crystal	space group	case	theory	remark	result
hydroxyl-covered wurtzite-type ZnO(0001) bearing 5.6 bridge-bonded OH groups per square nanometer	-	F atom (in ClF2; bonded to Cl, and to Zn of the surface) of reacted ClF3 (split into ClF2 (on O and Zn) and F (on Zn)), adsorbed at a surface density of 0.92 × 10¹⁴ per cm²	r2SCAN ΔSCF on r2SCAN+rVV10 geometries	not checked against measurements; the slab has an unscreened polarization field; other products may be lower	initial-state contribution to the F 1s core-level shift relative to F bonded to Cl in gaseous ClF$_{3}$, a mean over 3 such atoms -3.56 eV
hydroxylated monoclinic HfO2(-111), with 2.3 terminal OH and 2.3 bridging OH per nm²	-	band of the Hf-O stretch of OH bonded to Hf (3 modes per cell), 1.3 nm² cell	rev-vdW-DF2	-	mean internuclear distance r of the bonds taking part in the stretch 2.050 angstrom
InN (indium nitride)	-	boron dopant on an indium site ($\mathrm{B_{In}}$), charge state +1, 1 unpaired electron, off-center B	r2SCAN meta-GGA	-	B–N distance for the 3 nearest N atoms among the neighbors of B and of its initial site 1.54 angstrom; B–N bond-stretching force constant k (3 closest N among the neighbours of B and of its original site) 8.8 eV/Å²; B–N distance (4th nearest N among the neighbors of B and of its original site) 3.15 angstrom; longitudinal spring constant between boron and its 4th nearest nitrogen atom among the neighbors of its relaxed and initial positions -0.4 eV/Å²
Pd diffusion along the coincidence interface of Cu(111) with Si-terminated 3C-SiC(111)	-	13:9 lattice match, 13.9° rotation, strains of -1.4% and -1.4% in SiC	r2SCAN meta-GGA	this method missed its lab check; an idealized interface	Pd_Cu–V_Cu pair migration barrier along [$\bar{1}$01] 0.88 eV; Pd_Cu–V_Cu pair migration barrier along [1$\bar{2}$1] 0.88 eV
adlayer of acac on Al-terminated Ni$_{2}$Al$_{3}$(10$\bar{1}$1)	-	1.93 nm² cell, acac: acetylacetonate	r2SCAN+rVV10//rev-vdW-DF2	not checked against measurements	average formation energy per adsorbate at a coverage of 0.5 nm⁻², relative to gas-phase CH$_{4}$, H$_{2}$O and H$_{2}$ 2.55 eV; average formation energy per adsorbate at a coverage of 1.0 nm⁻², relative to gas-phase CH$_{4}$, H$_{2}$O and H$_{2}$ 2.50 eV; average formation energy per adsorbate at a coverage of 1.6 nm⁻², relative to gas-phase CH$_{4}$, H$_{2}$O and H$_{2}$ 2.52 eV; average formation energy per adsorbate at a coverage of 2.1 nm⁻², relative to gas-phase CH$_{4}$, H$_{2}$O and H$_{2}$ 2.50 eV; average formation energy per adsorbate at a coverage of 2.6 nm⁻², relative to gas-phase CH$_{4}$, H$_{2}$O and H$_{2}$ 2.77 eV; average formation energy per adsorbate at a coverage of 3.1 nm⁻², relative to gas-phase CH$_{4}$, H$_{2}$O and H$_{2}$ 2.94 eV
α-quartz SiO2	P3221	Zr on Si's site next to Zr on Si's site, net spin 0 μB at charge 0 and 1 μB at charge -1, in a metastable form at charge 0	r2SCAN meta-GGA	the same atoms are lower as another defect; the pair isn't bound at some charges; from an extrapolated curve; such values missed their lab check	Franck–Condon shift d$_{FC}$ in charge state -1, from the geometry of charge state 0 1.91 eV; Huang–Rhys factor on the q = -1 potential energy surface, starting from the q = 0 structure 59
bare Ni(111) surface	-	ordered monolayer of the carboxylic acid C9H18O2 (R-COOH → RCOO* + ½ H2, R = octyl), 3.85 molecules per square nanometre, with 1 in the computational cell	rev-vdW-DF2	this kind of calculation missed its lab check	z$_{max}$(molecules) − z$_{max}$(uncoated surface), excluding H atoms 10.0 angstrom
(CH₃)₂NNH₂* → N(CH₃)₂* + NH₂* on the Ir(111) surface with 1.9 (EtCp) nm⁻² preadsorbed	-	1.61 nm² cell	harmonic transition-state theory on RPBE//rev-vdW-DF2	may be too fast, as any rise to the separated fragments isn't counted	log10(k$_{f}$/s⁻¹) at 200 °C 8.7; log10(k$_{f}$/s⁻¹) at 300 °C 9.3; log10(k$_{f}$/s⁻¹) at 400 °C 9.7
CH$_{2}$C(O)O/Rh(100)	-	-	rev-vdW-DF2	this method missed its lab check	formation energy (gas-phase references: CH$_{4}$, H$_{2}$O, H$_{2}$) 1.82 eV
diamond-cubic Ge	Fd-3m	Se on Ge's site, in its lowest form at each charge	DD-r2SCAN	-	relaxation volume in charge state +2 with the Fermi level at the valence band maximum 10.1 Å^3; relaxation volume in charge state +2 with the Fermi level at the conduction band minimum 25.6 Å^3; strain derivative of the defect formation energy, dE_f/dε, for biaxial tension in the (001) plane, q = +2, E$_{F}$ at the VBM -61 meV/%; strain coefficient of the formation energy for uniaxial stress along [110], tension positive, charge state q = +2, E$_{F}$ = VBM -30 meV/%
one N atom on free-standing monolayer h-BN, 21.8° tilt grain boundary (pentagons and heptagons, B–B bonds)	-	where it lands from above, the relaxed defect's two sides differing and one being called the upper	r2SCAN+rVV10	-	height above the mid-plane of the sheet 1.36 angstrom; N Bader charge -1.58 e; N magnetic moment integrated in the PAW sphere 0.65 μB; shortest distance between the guest N and the B atoms of the sheet 1.43 angstrom; maximum displacement magnitude u$_{max}$ among sheet atoms 0.52 angstrom; net spin magnetisation 1 μB
cubic BN (F-43m) with Mg on 1.56% of the B sites (1.3×10²¹ cm⁻³)	-	periodic array of neutral dopants, at the undoped r2SCAN lattice, no spin-orbit coupling	HSE06 on r2SCAN geometries	not checked against measurements; unreliable, as the coarse k-mesh may polarize the carriers falsely; its carriers are neither clearly free nor bound	magnetic moment per dopant atom 1 μB; magnetic moment of the magnesium atom 0.03 μB; contribution of Mg's neighbours to the magnetic moment 0.39 μB
c-indium oxide	-	selenium dopant on an oxygen site ($\mathrm{Se_{O}}$), q = +4, Se relaxed off-site to a vacancy–interstitial-like geometry, no electron–phonon scattering, defect density 1e20 cm⁻³	r2SCAN + T-matrix and Boltzmann transport	this method missed its lab check on dopants that give free carriers; the defect's scattering is probably a little low	avg. phonon-defect relaxation rate 1/τ$_{def}$ (f = 0.5 THz) 0.39 ns⁻¹; avg. phonon-defect relaxation rate 1/τ$_{def}$ (f = 1 THz) 8.3 ns⁻¹; avg. phonon-defect relaxation rate 1/τ$_{def}$ (f = 1.5 THz) 94 ns⁻¹; avg. phonon-defect relaxation rate 1/τ$_{def}$ (f = 2 THz) 210 ns⁻¹; avg. phonon-defect relaxation rate 1/τ$_{def}$ (f = 3 THz) 200 ns⁻¹; avg. phonon-defect relaxation rate 1/τ$_{def}$ (f = 4 THz) 170 ns⁻¹
beta-gallium oxide	C2/m	interstitial silicon ($\mathrm{Si_{i}}$), +4 charge state, 1 × 10²⁰ defects per cm³, excluding phonon scattering by free carriers	HSE06 (partly with r2SCAN force constants) + T-matrix and Boltzmann transport	the same calculation in r2SCAN missed its lab check on dopants that give free carriers; the defect's scattering is probably a little low; the longest shear waves are probably too slow; rough, as a distortion around the defect is nearly unstable	average phonon-defect scattering rate at 1 THz due to force-constant changes only 250 ns⁻¹
(2×1) reconstruction of clean Si(001)	-	band of the scissor of SiH2 bonded to Cl and Ge (one mode per cell) at the reacting site after the step SiH3Cl(g) → SiH2Cl* + H* (at the two atoms of one dimer (bare Si and bare Ge)), supercell cross-section 2.4 nm²	rev-vdW-DF2	the product may have lower forms	harmonic wavenumber 894 cm⁻¹
amorphous InGaZnO$_{4}$ slab bearing 6.9 OH per square nanometer of surface	-	band of the antisymmetric Sn-C stretch of CH3 bonded to Sn (2 modes per cell) at the reacting site before the step O-SnMe3* + H2O → O-SnMe2(OH)* + CH4 (earlier: SnMe4 binds at O-H and loses Me as CH4), supercell cross-section 1.2 nm²	r2SCAN+rVV10	such values missed their lab check in r2SCAN+rVV10; one small patch, and a learned potential made the glass	minimum harmonic wavenumber among the band's modes 525 cm⁻¹; position of the band's highest-lying mode in the harmonic approximation 543 cm⁻¹; harmonic infrared absorption frequency for surface-normal polarisation 531 cm⁻¹; harmonic wavenumber for an electric field parallel to the surface 539 cm⁻¹
amorphous GaZnO_x (Ga/Zn = 5/1)	-	O atom (bonded to 2 Ga and 1 Zn; 3.22 Å from the defect) at an O vacancy with one H 3.9 Å away (charge +1; as H on metal; the missing O was bonded to 3 Ga; the metals nearest to the vacant site are Ga at 1.8 Å, Ga at 2.1 Å, Ga at 2.4 Å, Ga at 2.9 Å and Ga at 3.2 Å)	LAK on r2SCAN geometries	such values missed their lab check; a learned potential made the glass	¹⁷O quadrupolar coupling constant C_Q 2.67 MHz
Ru (ruthenium)	P6$_{3}$/mmc	ordered alloy with Be substituting for 1 of 16 Ru atoms, charge-neutral Ru$_{15}$Be cell with P$\bar{6}$m2 symmetry, under [0001] uniaxial tensile stress, remaining stresses zero	RPBE	-	true axial stress σ$_{t}$ under 15% tensile strain 29.7 GPa; true axial stress σ$_{t}$ under 17.5% tensile strain 28.4 GPa
clean (10$\bar{1}$0) surface of GaN	-	surface Ga atom (bonded to 3 N, and to Cl of the adsorbate; level with the adsorbate-free surface's top heavy atom; one of 2 alike) beside intact adsorbed AlCl3, adsorbed at a surface density of 1.01 × 10¹⁴ per cm²	HSE06 ΔSCF on r2SCAN+rVV10 geometries	its lab check passed, but had no case like this; at best metastable, as a reacted form is lower	Ga 2p3/2 relative binding energy (substrate line set to zero) 0.34 eV
amorphous InZnO_x (In/Zn = 1/5)	-	H atom (neighbours Zn at 1.85 Å (which has 4 O), In at 1.87 Å (4 O), In at 2.45 Å (3 O); nearest O at 2.57 and 2.58 Å) at an O vacancy holding one H (charge -1; as H on metal; the missing O was bonded to 2 In and 1 Zn; nearest metals In at 1.7 Å, Zn at 1.8 Å, In at 2.6 Å, Zn at 2.8 Å and In at 3.0 Å)	LAK on r2SCAN geometries	such values missed their lab check, which had only other elements; a learned potential made the glass; it may ionize in a larger cell; metals trap two of the electrons, and in HSE06 such forms are almost never as stable as charge +1	C_Q(²H) 0.048 MHz; asymmetry parameter η of the electric field gradient tensor 0.30
ruthenium substituted for silicon at the coincidence interface between silicon-terminated CoSi$_{2}$(111) and titanium (0001)	-	0.86 nm² of interface per solute atom, supercell with 7:12 surface cells, rotation angle 10.9°, in-plane strains in Ti of -2.2% and -2.2%	RPBE	the same calculation in r2SCAN missed its lab check; an idealized interface, with no sites tried inside the Ti; the partner has distorted; a lower, rearranged form isn't counted; the interface was relaxed in a higher electronic state; the conductor would break within itself first	Rice-Wang strengthening energy per solute atom (positive = strengthening, negative = embrittling), solute remaining on the Ti surface -0.01 eV
gas-phase dissociative electron attachment e⁻ + SbMe2(OSiMe3) → SbMe(OSiMe3) + CH3⁻	-	-	ωB97M-V//ωB97X-D3(BJ)	not checked against measurements	thermochemical threshold E$_{th}$(0 K) 2.48 eV
the reaction Al(CH3CH(CH2)CH3)2(dmap)* → Al(CH3CH(CH2)CH3)(dmap)* + CH3CH(CH2)CH3* on Al-terminated NiAl(100)	-	dmap: 1-dimethylamino-2-propoxide	RPBE//rev-vdW-DF2	this method puts whole depositions too far uphill	Δ$_{r}$E for separately adsorbed species -0.99 eV
gas-phase reaction HfCpCl3 + Si(OH)(OSiH3)3 → Hf(OH)Cl3 + Si(OSiH3)3(cyclo[CHCHCHCHCH])	-	second reactant: a molecular model of a lone silanol; surface modeled: silica	transition-state theory with Eckart tunneling on PW6B95-D3(BJ)//ωB97X-D3(BJ)	not checked against measurements; another of the model's groups binds in the highest saddle, which may lie too low	log10 k at 100 °C (high-pressure limit, k in cm³ molecule⁻¹ s⁻¹) -34.2; log10 k at 200 °C (high-pressure limit, k in cm³ molecule⁻¹ s⁻¹) -31.0; log10 k at 300 °C (high-pressure limit, k in cm³ molecule⁻¹ s⁻¹) -28.8; log10 k at 400 °C (high-pressure limit, k in cm³ molecule⁻¹ s⁻¹) -27.2
orthorhombic antimony trisulfide	-	vanadium dopant on an antimony site, Wyckoff 4c, CN = 5 (S), d$_{avg}$ = 2.70 Å	r2SCAN+rVV10	-	μ_V in the PAW sphere at defect charge state q = +1 1.21 μB; μ_V in the PAW sphere at defect charge state q = 0 1.89 μB; μ_V in the PAW sphere at defect charge state q = -1 2.52 μB; μ_V in the PAW sphere at defect charge state q = -3 2.44 μB; μ_V in the PAW sphere at defect charge state q = -4 1.88 μB
C diffusion along the Σ17 (410)[001] symmetric tilt grain boundary in fcc Cu	-	-	DFT (PBEsol)	the same calculation in r2SCAN missed its lab check	segregation energy from the energetically most favorable site in bulk copper (negative if exothermic) -0.97 eV
β-Si$_{3}$N$_{4}$(0001) with a mixed termination of 6.0 NH$_{2}$ nm⁻² and 6.0 NH nm⁻²	-	etch step (*N)SiF3 + PF3(g) → *N(PF2) + SiF4(g) (PF3 breaking the last Si-N back bond; once the site has reacted with 2 HF), supercell cross-section 1.50 nm²	HSE06-D3(BJ)//r2SCAN+rVV10	not checked against measurements; a better way to the gas may need less	desorption energy E$_{des}$ of the volatile product 0.26 eV
bare Co(0001)	-	ordered monolayer of the thiol C11H22S (R-SH → RS* + ½ H2, R = undec-10-enyl)	r2SCAN+rVV10 on rev-vdW-DF2 geometries	this kind of calculation missed its lab check	most stable coverage by energy per molecule (among 3.81, 4.76 and 5.44) 3.81 molecules/nm²
AuAl$_{2}$ (purple plague)	Fm$\bar{3}$m	Ar bound to the Al vacancy, Ar adjacent to 4 Au and 6 Al	r2SCAN meta-GGA	-	Bader charge on Ar -0.10 e; argon atomic volume V from Bader partitioning 18.8 Å^3
a-In–Ga–Zn–O with cation ratio In:Ga:Zn = 2:3:1	-	O atom (neighbours In at 2.09 Å (which has 5 O), In at 2.09 Å (5 O), Ga at 2.09 Å (6 O)), sample 4, generated by quenching, no defect introduced, smeared by 1 eV, energy axis anchored to the peak position measured for ZnO	r2SCAN with a full core hole	not checked against measurements; a learned potential made the glass	cross section at the 1st of 5 maxima in the O K-edge NEXAFS spectrum 0.77 Mb; O K-edge absorption cross section at the 2nd of 5 peaks 1.03 Mb; O K-edge XANES intensity at the top of peak 3 of 5 (as a cross section) 0.62 Mb; cross section at the 4th of 5 maxima in the O K-edge XANES 0.60 Mb; cross section at the 5th of 5 maxima in the O K-edge XANES 0.42 Mb
AlBrCl at Al-terminated ZrAl$_{3}$(110) (D0₂₃ phase)	-	-	rev-vdW-DF2	-	net Bader charge of the adsorbate -0.72 e; work function change upon adsorption at one adsorbate per 1.47 nm² 0.23 eV; highest harmonic wavenumber of the adsorbate 401 cm⁻¹
a-W$_{60}$Si$_{15}$N$_{25}$	-	rapidly cooled from the liquid state	DFT (PBEsol)	a learned potential made the glass	density of states at the Fermi level 0.47 states/(eV atom)